{"compound": "orthorhombic La₂Ni₃Al₅", "space_group": "Ibam", "method": "DFT-r2SCAN", "average Bader volume of La [Å3]": 21.8, "average Bader volume of Ni [Å3]": 23.1, "average Bader volume of Al [Å3]": 13.7}
{"compound": "hexagonal Mo₂GeC", "space_group": "P6₃/mmc", "method": "DFT-r2SCAN", "average Bader volume of Mo [Å3]": 13.1, "average Bader volume of Ge [Å3]": 17.4, "average Bader volume of C [Å3]": 9.4}